Simulation summary

Calculations on one HF molecule in SiO2 in a low-density amorphous state (at one supercell's bottleneck, ringed by 11 Si and 11 O atoms and centred 2.4 Å from the nearest atom of the empty host, with a closest H–O contact of 1.67 Å) with r2SCAN+rVV10 (remark: not checked against measurements; the glass is a bond-switching model; one of the path's saddles is unconfirmed, so the barrier may be too low) yield an activation energy for permeation, from the gas phase to the top of the easiest path through the glass of -0.16 eV, an ETS − E_min for diffusion (TS: highest point of the easiest path through the glass, min: lowest-energy site) of 0.32 eV and a ΔZPE (permeation barrier) of 0.08 eV. With PBE0-D3(BJ) on r2SCAN+rVV10 geometries, we obtain for one H2 molecule in amorphous carbon-doped silicon oxide (SiCOH) with a methyl/Si molar ratio of unity (represented by Si22C22O33H66) (closest guest–host pair H···H at 2.34 Å, in one cell's bottleneck centred 2.02 Å from the nearest atom of the glass without the guest) (remark: not checked against measurements; the glass is a bond-switching model) an activation energy for permeation, from the gas phase to the top of the easiest path through the glass of 0.04 eV and an ETS − E_min for diffusion (TS: highest point of the easiest path through the glass, min: lowest-energy site) of 0.18 eV. With rev-vdW-DF2 on r2SCAN+rVV10 geometries, we obtain for one N2 molecule in hybrid organosilica glass (SiCOH) with CH2 substituted for one in four bridging oxygens (simulation cell Si32C16O48H32) (one cell's bottleneck, ring composition 8 Si, 2 C, 6 O, center 1.65 Å from the nearest unperturbed host atom, shortest guest–host distance 2.45 Å (N–H)) (remark: not checked against measurements; the glass is a bond-switching model) an activation energy for permeation, from the gas phase to the top of the easiest path through the glass of 0.69 eV and an ETS − E_min for diffusion (TS: highest point of the easiest path through the glass, min: lowest-energy site) of 0.95 eV. With rev-vdW-DF2 on r2SCAN+rVV10 geometries, we obtain for one Ar atom in hydrogenated amorphous Si network (H12Si108) in which 10% of the atoms are H (bottleneck of one simulation box, all-Si ring of size 12, nearest atom of the unperturbed glass 1.52 Å from the center, minimum guest–host separation r(Ar···H) = 2.39 Å) (remark: not checked against measurements; a learned potential made the glass; bonds of the glass change) an activation energy for permeation, from the gas phase to the top of the easiest path through the glass of 4.33 eV and an ETS − E_min for diffusion (TS: highest point of the easiest path through the glass, min: lowest-energy site) of 4.46 eV. Calculations on one Kr atom in amorphous ZrO2 (at one cell's bottleneck, in a ring of 5 Zr and 5 O atoms, centred 1.79 Å from the nearest atom of the undisturbed glass, closest contact Kr to O 2.52 Å) with r2SCAN on r2SCAN+rVV10 geometries (remark: not checked against measurements; a learned potential made the glass; bonds of the glass change; a lower path may be missing) yield an activation energy for permeation, from the gas phase to the top of the easiest path through the glass of 5.98 eV and an ETS − E_min for diffusion (TS: highest point of the easiest path through the glass, min: lowest-energy site) of 3.80 eV. Calculations on one NO molecule in organosilicate glass (SiCOH) with one methyl group to three Si (modelled as Si30C10O55H30) (at one cell's bottleneck, in a ring of 12 Si and 12 O atoms, centred 1.24 Å from the nearest atom of the undisturbed glass, closest contact O to H 2.21 Å) with r2SCAN+rVV10 (remark: not checked against measurements; the glass is a bond-switching model; the search can miss sites where the gas takes an electron or reacts; the top is approximate, as no saddle converged) yield an activation energy for permeation, from the gas phase to the top of the easiest path through the glass of 0.38 eV, an ETS − E_min for diffusion (TS: highest point of the easiest path through the glass, min: lowest-energy site) of 0.68 eV and a ΔZPE (permeation barrier) of 0.04 eV. Calculations on one He atom in Al3O3N in non-crystalline form (diffusion bottleneck of a single cell, in an Al5N1O4 ring, centered 1.67 Å from the closest atom of the guest-free glass, closest contact d(He–O) = 2.00 Å) with PBE0-D3(BJ) on r2SCAN+rVV10 geometries (remark: not checked against measurements; a learned potential made the glass) yield an activation energy for permeation, from the gas phase to the top of the easiest path through the glass of 1.68 eV and an ETS − E_min for diffusion (TS: highest point of the easiest path through the glass, min: lowest-energy site) of 1.59 eV. With r2SCAN on r2SCAN+rVV10 geometries, we obtain for one triplet O2 molecule in amorphous hydrogenated silicon nitride (SiN:H) with 20 atomic percent hydrogen (simulation cell Si44N62H26) (at the bottleneck of one cell, in a ring of 7 Si and 7 N atoms, centered 1.92 Å from the nearest atom of the unperturbed glass, shortest contact O–H 2.18 Å) (remark: not checked against measurements; the glass is a bond-switching model; the search can miss sites where the gas takes an electron or reacts; for the intact gas, which may also react with the glass; the gas is partly an ion, which semilocal DFT favours) an activation energy for permeation, from the gas phase to the top of the easiest path through the glass of 2.48 eV and an ETS − E_min for diffusion (TS: highest point of the easiest path through the glass, min: lowest-energy site) of 2.07 eV. Calculations on one Ar atom in amorphous Nb2O5 (at one cell's bottleneck, in a ring of 7 Nb and 7 O atoms, centred 1.84 Å from the nearest atom of the undisturbed glass, closest contact Ar to O 2.46 Å) with r2SCAN on r2SCAN+rVV10 geometries (remark: not checked against measurements; a learned potential made the glass; bonds of the glass change) yield an activation energy for permeation, from the gas phase to the top of the easiest path through the glass of 2.67 eV and an ETS − E_min for diffusion (TS: highest point of the easiest path through the glass, min: lowest-energy site) of 2.15 eV. With rev-vdW-DF2 on r2SCAN+rVV10 geometries, we obtain for one NO molecule in a-SiOC (9 at.% C, H-free, Si42C10O64 supercell) (remark: not checked against measurements; the glass is a bond-switching model; the search can miss sites where the gas takes an electron or reacts; in some cells what the saddle joins is unconfirmed, or the top is approximate, as no saddle converged, or the barrier is only a lower bound for its path) an energy barrier for permeation from the gas phase to the highest saddle point on the most favourable path through the glass, median across 5 simulation cells of 0.44 eV and a median percolation barrier for diffusion through 5 glass cells, each measured from its deepest site of 0.79 eV. With PBE0-D3(BJ) on r2SCAN+rVV10 geometries, we obtain for one NO molecule in amorphous carbon hydrogenated to 36 at.% H (model composition C96H54) (at one supercell's bottleneck, with a closest N–H contact of 1.81 Å and its centre 1.7 Å from the nearest atom of the empty host) (remark: not checked against measurements; the glass is a bond-switching model; the search can miss sites where the gas takes an electron or reacts) an activation energy for permeation, from the gas phase to the top of the easiest path through the glass of 0.87 eV and an ETS − E_min for diffusion (TS: highest point of the easiest path through the glass, min: lowest-energy site) of 1.16 eV. Calculations on one NH3 molecule in phosphosilicate glass with one P to eight Si (modelled as Si32P4O74) (at one cell's bottleneck, in a ring of 7 Si, 2 P and 9 O atoms, centred 2.32 Å from the nearest atom of the undisturbed glass, closest contact H to O 2.05 Å) with r2SCAN+rVV10 (remark: not checked against measurements; the glass is a bond-switching model) yield an activation energy for permeation, from the gas phase to the top of the easiest path through the glass of 0.08 eV, an ETS − E_min for diffusion (TS: highest point of the easiest path through the glass, min: lowest-energy site) of 1.01 eV and a ΔZPE (permeation barrier) of 0.11 eV. Calculations on one CO molecule in porous organosilica glass (SiCOH) with Me/Si = 2/3 (simulation cell: Si27C18O45H54) (at one supercell's bottleneck, with a closest C–H contact of 2.77 Å and its centre 2.83 Å from the nearest atom of the empty host) with rev-vdW-DF2 on r2SCAN+rVV10 geometries (remark: not checked against measurements; the glass is a bond-switching model; the top is approximate, as no saddle converged) yield an activation energy for permeation, from the gas phase to the top of the easiest path through the glass of -0.16 eV and an ETS − E_min for diffusion (TS: highest point of the easiest path through the glass, min: lowest-energy site) of 0.11 eV. With rev-vdW-DF2 on r2SCAN+rVV10 geometries, we obtain for one triplet O2 molecule in amorphous Si4O5N2 (at one cell's bottleneck, in a ring of 6 Si, 3 N and 3 O atoms, centred 1.85 Å from the nearest atom of the undisturbed glass, closest contact O to O 2.47 Å) (remark: not checked against measurements; a learned potential made the glass; the search can miss sites where the gas takes an electron or reacts) an activation energy for permeation, from the gas phase to the top of the easiest path through the glass of 1.09 eV and an ETS − E_min for diffusion (TS: highest point of the easiest path through the glass, min: lowest-energy site) of 1.36 eV. With r2SCAN on r2SCAN+rVV10 geometries, we obtain for one Ar atom in HfO2 in non-crystalline form (at one supercell's bottleneck, ringed by 5 Hf and 5 O atoms and centred 1.43 Å from the nearest atom of the empty host, with a closest Ar–O contact of 2.46 Å) (remark: not checked against measurements; a learned potential made the glass; bonds of the glass change) an activation energy for permeation, from the gas phase to the top of the easiest path through the glass of 5.54 eV and an ETS − E_min for diffusion (TS: highest point of the easiest path through the glass, min: lowest-energy site) of 4.43 eV. With PBE0-D3(BJ) on r2SCAN+rVV10 geometries, we obtain for one H2O molecule in a-SiO2 with OH:Si = 1:6 (Si36O75H6 cell) (remark: not checked against measurements; the glass is a bond-switching model; in some cells a lower path may be missing) an energy barrier for permeation from the gas phase to the highest saddle point on the most favourable path through the glass, median across 5 simulation cells of 0.21 eV and a median percolation barrier for diffusion through 5 glass cells, each measured from its deepest site of 0.89 eV. With PBE0-D3(BJ) on r2SCAN+rVV10 geometries, we obtain for one H2 molecule in a-SiOCN containing 11 at.% H (Si40O40N18C10H14 cell) (at one cell's bottleneck, in a ring of 8 Si, 1 C, 2 N and 5 O atoms, centred 2.15 Å from the nearest atom of the undisturbed glass, closest contact H to H 2.09 Å) (remark: not checked against measurements; the glass is a bond-switching model; the top is approximate, as no saddle converged) an activation energy for permeation, from the gas phase to the top of the easiest path through the glass of 0.02 eV and an ETS − E_min for diffusion (TS: highest point of the easiest path through the glass, min: lowest-energy site) of 0.18 eV. With r2SCAN+rVV10, we obtain for one HF molecule in Si36F8O68 model of FSG (SiOF) containing 7 atom % F (at one supercell's bottleneck, ringed by 8 Si and 8 O atoms and centred 2.23 Å from the nearest atom of the empty host, with a closest H–O contact of 1.76 Å) (remark: not checked against measurements; the glass is a bond-switching model) an activation energy for permeation, from the gas phase to the top of the easiest path through the glass of -0.14 eV, an ETS − E_min for diffusion (TS: highest point of the easiest path through the glass, min: lowest-energy site) of 0.34 eV and a ΔZPE (permeation barrier) of 0.08 eV. Calculations on one N2 molecule in Ta2O5 in non-crystalline form (at one supercell's bottleneck, ringed by 5 Ta and 5 O atoms and centred 1.86 Å from the nearest atom of the empty host, with a closest N–O contact of 2.59 Å) with rev-vdW-DF2 on r2SCAN+rVV10 geometries (remark: not checked against measurements; a learned potential made the glass) yield an activation energy for permeation, from the gas phase to the top of the easiest path through the glass of 1.43 eV and an ETS − E_min for diffusion (TS: highest point of the easiest path through the glass, min: lowest-energy site) of 1.36 eV. With r2SCAN+rVV10, we obtain for one H2 molecule in hydrogenated amorphous silicon carbonitride (SiCN:H) with 39% H (modelled as Si36N22C28H54) (remark: not checked against measurements; the glass is a bond-switching model; in some cells what the saddle joins is unconfirmed, or the top is approximate, as no saddle converged) an energy barrier for permeation from the gas phase to the highest saddle point on the most favourable path through the glass, median across 5 simulation cells of 0.14 eV, an E_top − E_gas for permeation, ZPE included (highest point of the easiest path through the glass above the free-gas level, 5-cell median) of 0.22 eV, a median percolation barrier for diffusion through 5 glass cells, each measured from its deepest site of 0.26 eV and a ZPE-corrected Ea for diffusion (energy maximum on the lowest-barrier route through the amorphous solid, relative to the deepest site, median of 5 cells) of 0.28 eV. Calculations on one Ne atom in amorphous Si28B6P4O75 (BPSG, 3 B : 2 P : 14 Si) with r2SCAN+rVV10 (remark: not checked against measurements; the glass is a bond-switching model; in some cells the top is approximate, as no saddle converged) yield an energy barrier for permeation from the gas phase to the highest saddle point on the most favourable path through the glass, median across 5 simulation cells of 0.22 eV, an E_top − E_gas for permeation, ZPE included (highest point of the easiest path through the glass above the free-gas level, 5-cell median) of 0.24 eV, a median percolation barrier for diffusion through 5 glass cells, each measured from its deepest site of 0.37 eV and a ZPE-corrected Ea for diffusion (energy maximum on the lowest-barrier route through the amorphous solid, relative to the deepest site, median of 5 cells) of 0.38 eV. With r2SCAN+rVV10, we obtain for one N2 molecule in hydrogenated a-SiC containing 42 atom % H (Si40C44H60 supercell) (at one supercell's bottleneck, with a closest N–H contact of 2.06 Å and its centre 1.63 Å from the nearest atom of the empty host) (remark: not checked against measurements; the glass is a bond-switching model; the top is approximate, as no saddle converged) an activation energy for permeation, from the gas phase to the top of the easiest path through the glass of 1.19 eV, an ETS − E_min for diffusion (TS: highest point of the easiest path through the glass, min: lowest-energy site) of 1.18 eV and a ΔZPE (permeation barrier) of 0.05 eV. Calculations on one H2 molecule in amorphous SiBCN with 8% H (modelled as Si28B24N54C8H10) (at one cell's bottleneck, in a ring of 3 Si, 4 B, 1 C and 6 N atoms, centred 1.54 Å from the nearest atom of the undisturbed glass, closest contact H to H 1.79 Å) with rev-vdW-DF2 on r2SCAN+rVV10 geometries (remark: not checked against measurements; the glass is a bond-switching model; for the intact gas, which may also react with the glass) yield an activation energy for permeation, from the gas phase to the top of the easiest path through the glass of 0.68 eV and an ETS − E_min for diffusion (TS: highest point of the easiest path through the glass, min: lowest-energy site) of 0.87 eV. Calculations on one H2 molecule in Ga2O3 in non-crystalline form (at one supercell's bottleneck, ringed by 5 Ga and 5 O atoms and centred 1.83 Å from the nearest atom of the empty host, with a closest H–O contact of 1.72 Å) with rev-vdW-DF2 on r2SCAN+rVV10 geometries (remark: not checked against measurements; a learned potential made the glass; bonds of the glass change; for the intact gas, which may also react with the glass) yield an activation energy for permeation, from the gas phase to the top of the easiest path through the glass of 1.70 eV and an ETS − E_min for diffusion (TS: highest point of the easiest path through the glass, min: lowest-energy site) of 1.43 eV.